First-principles data

compound  case  method  minimum S-Co distance between adsorbate S and surface Co [Å]
BuSH adsorbed on bare CoSi2(111), ending in a Si-Co-Si trilayer  coverage 0.91 per nm², intact  rev-vdW-DF2  2.27